Task: estimate the DFT (r2SCAN) result for an O atom (bonded to 2 In, 1 Ga and 1 Zn at 1.93 to 2.28 Å) in amorphous InGaZnO4 (cooled at 270 K/ps) (defect-free, quenched sample 8) (remark: such values missed their lab check; a learned potential made the glass).
Answer: oxygen-17 quadrupolar coupling C_Q 5.10 MHz and asymmetry ηQ of the quadrupole coupling tensor 0.19

Q: What does HSE06 on r2SCAN geometries give for an O atom (bonded to 3 In and 1 Ga; 3.23 Å from the defect) at an O vacancy (charge 0; the missing O was bonded to 3 In and 1 Zn; nearest metals In at 1.9 Å, In at 2.0 Å, In at 2.4 Å, Zn at 2.7 Å and Ga at 3.6 Å) in amorphous indium gallium zinc oxide with an atomic ratio of In:Ga:Zn = 4:1:1 (remark: such values missed their lab check; a learned potential made the glass; it may ionize in a larger cell)?
A: The oxygen-17 quadrupolar coupling C_Q is -2.13 MHz.

Task: estimate the DFT (r2SCAN) result for an O atom (bonded to 4 Zn; 2.70 Å from the defect) at interstitial H (charge -1; as H on metal; nearest metals Zn at 1.7 Å, Zn at 1.7 Å, Zn at 2.9 Å, In at 2.9 Å and Zn at 3.1 Å) in amorphous oxide of In and Zn in the atomic ratio 1:3 (remark: such values missed their lab check; a learned potential made the glass; usually not the lowest form at this charge).
Answer: oxygen-17 quadrupolar coupling C_Q 3.39 MHz and asymmetry ηQ of the quadrupole coupling tensor 0.45

Q: What does HSE06 on r2SCAN geometries give for an O atom (bonded to 2 In and 2 Zn; 2.80 Å from the defect) at an O vacancy holding one H (charge +1; as H on metal; the missing O was bonded to 2 In and 2 Zn; nearest metals Zn at 2.0 Å, Zn at 2.1 Å, In at 2.1 Å, In at 2.4 Å and Zn at 3.4 Å) in amorphous oxide of In and Zn in the atomic ratio 1:2 (remark: such values missed their lab check; a learned potential made the glass)?
A: The oxygen-17 quadrupolar coupling C_Q is 3.66 MHz.

Q: What does DFT (r2SCAN) give for an O atom (bonded to 3 In and 1 Ga at 1.86 to 2.33 Å) in amorphous oxide of In and Ga in the atomic ratio 3:1 (defect-free, quenched sample 1) (remark: such values missed their lab check; a learned potential made the glass)?
A: The oxygen-17 quadrupolar coupling C_Q is -3.19 MHz and the asymmetry ηQ of the quadrupole coupling tensor is 0.04.

Q: What does DFT (r2SCAN) give for an O atom (bonded to 3 In and 1 Zn; 2.68 Å from the defect) at interstitial H (charge -1; as a hydroxyl; nearest metals In at 2.6 Å, In at 2.6 Å, Zn at 2.7 Å, In at 2.7 Å and Zn at 2.7 Å) in amorphous oxide of In and Zn in the atomic ratio 1:1 (remark: such values missed their lab check; a learned potential made the glass; the structure isn't a minimum in HSE06; it may ionize in a larger cell; metals trap two of the electrons, and in HSE06 such forms are almost never as stable as charge +1; includes a lasting rearrangement of the glass)?
A: The oxygen-17 quadrupolar coupling C_Q is -2.41 MHz and the asymmetry ηQ of the quadrupole coupling tensor is 0.67.

Task: estimate the DFT (r2SCAN) result for an O atom (neighbours Ga at 1.79 Å (which has 4 O), Zn at 1.93 Å (4 O), Zn at 1.99 Å (4 O); 3.57 Å from the defect) at an O vacancy holding one H (charge +1; as H on metal; the missing O was bonded to 1 In, 2 Ga and 1 Zn; nearest metals Ga at 1.8 Å, Zn at 1.9 Å, In at 2.6 Å, Ga at 2.9 Å and Ga at 3.3 Å) in amorphous In-Ga-Zn oxide (In:Ga:Zn = 1:3:6) (remark: such values missed their lab check; a learned potential made the glass; includes a lasting rearrangement of the glass).
Answer: oxygen-17 quadrupolar coupling C_Q 5.18 MHz and asymmetry ηQ of the quadrupole coupling tensor 0.66

Q: What does HSE06 on r2SCAN geometries give for an O atom (bonded to 1 In and 3 Zn; 3.32 Å from the defect) at an O vacancy (charge 0; the missing O was bonded to 1 Ga and 2 Zn; nearest metals Ga at 1.5 Å, Zn at 1.6 Å, Zn at 1.7 Å, Zn at 3.2 Å and Ga at 3.3 Å) in amorphous indium gallium zinc oxide with an atomic ratio of In:Ga:Zn = 1:1:2 (remark: such values missed their lab check; a learned potential made the glass)?
A: The oxygen-17 quadrupolar coupling C_Q is -3.10 MHz.

Q: What does HSE06 on r2SCAN geometries give for an O atom (neighbours Ga at 1.82 Å (which has 4 O), Zn at 1.99 Å (4 O), In at 2.09 Å (5 O); 2.85 Å from the defect) at an O vacancy (charge +2; the missing O was bonded to 2 In and 1 Ga; nearest metals In at 2.2 Å, Ga at 2.9 Å, Zn at 3.2 Å, In at 3.4 Å and Ga at 3.8 Å) in amorphous indium gallium zinc oxide with an atomic ratio of In:Ga:Zn = 2:1:1 (remark: such values missed their lab check; a learned potential made the glass)?
A: The oxygen-17 quadrupolar coupling C_Q is 5.91 MHz and the asymmetry ηQ of the quadrupole coupling tensor is 0.19.

Q: What does HSE06 on r2SCAN geometries give for an O atom (bonded to 2 In and 1 Zn; 3.09 Å from the defect) at interstitial H (charge -1; as H on metal; nearest metals In at 1.9 Å, In at 1.9 Å, Ga at 2.7 Å, Zn at 3.0 Å and Zn at 3.0 Å) in amorphous indium gallium zinc oxide with an atomic ratio of In:Ga:Zn = 3:1:1 (remark: such values missed their lab check; a learned potential made the glass; usually not the lowest form at this charge; includes a lasting rearrangement of the glass)?
A: The oxygen-17 quadrupolar coupling C_Q is 2.48 MHz.

Task: estimate the r2SCAN with semicore states result for an O atom (bonded to 2 In and 1 Ga at 1.82 to 2.17 Å) in amorphous In-Ga-Zn oxide (In:Ga:Zn = 2:1:3) (defect-free, quenched sample 2) (remark: such values missed their lab check; a learned potential made the glass).
Answer: oxygen-17 quadrupolar coupling C_Q 4.69 MHz

Task: estimate the DFT (r2SCAN) result for an O atom (neighbours Zn at 2.02 Å (which has 4 O), In at 2.15 Å (5 O), In at 2.17 Å (6 O), Zn at 2.23 Å (5 O); 3.23 Å from the defect) at an O vacancy holding one H (charge +1; as H on metal; the missing O was bonded to 2 In and 2 Zn; nearest metals Zn at 1.8 Å, In at 2.1 Å, In at 2.5 Å, Zn at 2.6 Å and In at 3.1 Å) in amorphous In-Ga-Zn oxide (In:Ga:Zn = 3:1:2) (remark: such values missed their lab check; a learned potential made the glass).
Answer: oxygen-17 quadrupolar coupling C_Q 3.95 MHz and asymmetry ηQ of the quadrupole coupling tensor 0.29

Q: What does DFT (r2SCAN) give for an O atom (bonded to 2 In and 1 Zn at 1.94 to 2.10 Å) in amorphous indium gallium zinc oxide with an atomic ratio of In:Ga:Zn = 5:1:3 (defect-free, quenched sample 3) (remark: such values missed their lab check; a learned potential made the glass)?
A: The oxygen-17 quadrupolar coupling C_Q is 5.34 MHz and the asymmetry ηQ of the quadrupole coupling tensor is 0.80.

Q: What does HSE06 on r2SCAN geometries give for an O atom (neighbours Ga at 1.85 Å (which has 4 O), Zn at 2.05 Å (5 O), In at 2.19 Å (4 O), In at 2.39 Å (6 O); 2.62 Å from the defect) at interstitial H (charge -1; as H on metal; nearest metals In at 1.8 Å, Zn at 2.0 Å, In at 2.8 Å, Ga at 2.9 Å and Zn at 3.2 Å) in amorphous indium gallium zinc oxide with an atomic ratio of In:Ga:Zn = 1:3:2 (remark: such values missed their lab check; a learned potential made the glass; usually not the lowest form at this charge)?
A: The oxygen-17 quadrupolar coupling C_Q is -2.92 MHz and the asymmetry ηQ of the quadrupole coupling tensor is 0.36.

Q: What does DFT (r2SCAN) give for an O atom (bonded to 2 In, 1 Ga and 1 Zn at 1.92 to 2.25 Å) in amorphous indium gallium zinc oxide with an atomic ratio of In:Ga:Zn = 5:1:6 (defect-free, quenched sample 2) (remark: such values missed their lab check; a learned potential made the glass; the sign means little, as η is near 1)?
A: The oxygen-17 quadrupolar coupling C_Q is 2.86 MHz and the asymmetry ηQ of the quadrupole coupling tensor is 0.97.

Task: estimate the LAK on r2SCAN geometries result for an O atom (bonded to 3 In and 1 Ga; to 2 In and 1 Ga without the defect; 2.43 Å from the defect) at interstitial H (charge -1; as H on metal; nearest metals In at 1.9 Å, Ga at 2.0 Å, Ga at 2.1 Å, Ga at 2.8 Å and Zn at 3.4 Å) in amorphous In-Ga-Zn oxide (In:Ga:Zn = 4:2:3) (remark: such values missed their lab check; a learned potential made the glass; usually not the lowest form at this charge).
Answer: oxygen-17 quadrupolar coupling C_Q -4.30 MHz

Task: estimate the LAK on r2SCAN geometries result for an O atom (bonded to 3 In at 2.09 to 2.13 Å) in amorphous oxide of In and Ga in the atomic ratio 1:1 (defect-free, quenched sample 3) (remark: such values missed their lab check; a learned potential made the glass).
Answer: oxygen-17 quadrupolar coupling C_Q 3.81 MHz

Task: estimate the LAK on r2SCAN geometries result for an O atom (bonded to 1 In, 1 Ga and 2 Zn; to 1 Ga and 2 Zn without the defect; 3.88 Å from the defect) at interstitial H (charge -1; as H on metal; nearest metals Zn at 1.6 Å, In at 1.9 Å, In at 3.0 Å, Zn at 3.3 Å and Zn at 3.3 Å) in amorphous indium gallium zinc oxide with an atomic ratio of In:Ga:Zn = 2:2:1 (remark: such values missed their lab check; a learned potential made the glass; usually not the lowest form at this charge; includes a lasting rearrangement of the glass).
Answer: oxygen-17 quadrupolar coupling C_Q -2.67 MHz

Q: What does r2SCAN with semicore states give for an O atom (bonded to 1 In, 1 Ga and 2 Zn at 1.88 to 2.13 Å) in amorphous indium gallium zinc oxide with an atomic ratio of In:Ga:Zn = 2:3:1 (defect-free, quenched sample 1) (remark: such values missed their lab check; a learned potential made the glass)?
A: The oxygen-17 quadrupolar coupling C_Q is 2.80 MHz.

Task: estimate the LAK on r2SCAN geometries result for an O atom (bonded to 3 In and 1 Zn; 3.77 Å from the defect) at interstitial H (charge -1; as a hydroxyl; nearest metals In at 2.6 Å, In at 2.6 Å, Zn at 2.7 Å, Zn at 2.8 Å and Zn at 3.0 Å) in amorphous indium gallium zinc oxide with an atomic ratio of In:Ga:Zn = 2:1:2 (remark: such values missed their lab check; a learned potential made the glass; it may ionize in a larger cell; metals trap two of the electrons, and in HSE06 such forms are almost never as stable as charge +1; includes a lasting rearrangement of the glass).
Answer: oxygen-17 quadrupolar coupling C_Q -1.87 MHz

Task: estimate the DFT (r2SCAN) result for an O atom (bonded to 4 In at 2.11 to 2.39 Å) in amorphous In-Ga-Zn oxide (In:Ga:Zn = 10:1:1) (defect-free, quenched sample 1) (remark: such values missed their lab check; a learned potential made the glass).
Answer: oxygen-17 quadrupolar coupling C_Q 3.31 MHz and asymmetry ηQ of the quadrupole coupling tensor 0.31

Q: What does HSE06 on r2SCAN geometries give for an O atom (bonded to 3 Ga; 2.65 Å from the defect) (the 3rd highest in coupling of 3 such) at an O vacancy holding two H (charge +2; as one H on metal and a hydroxyl; the missing O was bonded to 3 Ga; nearest metals Ga at 1.8 Å, Ga at 1.9 Å, Ga at 2.4 Å, Ga at 3.1 Å and Ga at 3.5 Å) in Ga₂O₃ with an amorphous structure (remark: such values missed their lab check; a learned potential made the glass)?
A: The oxygen-17 quadrupolar coupling C_Q is 3.80 MHz.

Task: estimate the DFT (r2SCAN) result for an O atom (bonded to 1 In, 2 Ga and 1 Zn; 2.86 Å from the defect) at an O vacancy holding one H (charge +1; as H on metal; the missing O was bonded to 1 In and 2 Ga; nearest metals Ga at 1.9 Å, In at 2.0 Å, Ga at 2.9 Å, In at 3.1 Å and Zn at 3.3 Å) in amorphous In-Ga-Zn oxide (In:Ga:Zn = 1:2:1) (remark: such values missed their lab check; a learned potential made the glass; includes a lasting rearrangement of the glass).
Answer: oxygen-17 quadrupolar coupling C_Q 2.40 MHz and asymmetry ηQ of the quadrupole coupling tensor 0.09

Task: estimate the LAK on r2SCAN geometries result for an O atom (bonded to 3 Zn; 2.20 Å from the defect) at an O vacancy holding two H (charge +2; as one H on metal and a hydroxyl; the missing O was bonded to 4 Zn; nearest metals Zn at 2.0 Å, Zn at 2.3 Å, Zn at 2.3 Å, Zn at 2.3 Å and Zn at 3.5 Å) in amorphous In-Ga-Zn oxide (In:Ga:Zn = 1:1:4) (remark: such values missed their lab check; a learned potential made the glass).
Answer: oxygen-17 quadrupolar coupling C_Q 3.56 MHz

Q: What does r2SCAN with semicore states give for an O atom (bonded to 4 In at 2.12 to 2.32 Å) in In₂O₃ with an amorphous structure (defect-free, quenched sample 2) (remark: such values missed their lab check; a learned potential made the glass)?
A: The oxygen-17 quadrupolar coupling C_Q is -1.49 MHz.

Task: estimate the HSE06 on r2SCAN geometries result for an O atom (bonded to 1 In and 2 Ga; 2.44 Å from the defect) at an O vacancy holding one H (charge +1; as H on metal; the missing O was bonded to 3 In and 1 Ga; nearest metals In at 2.1 Å, Ga at 2.1 Å, In at 2.4 Å, In at 2.6 Å and In at 3.3 Å) in amorphous oxide of In and Ga in the atomic ratio 2:1 (remark: such values missed their lab check; a learned potential made the glass).
Answer: oxygen-17 quadrupolar coupling C_Q 5.30 MHz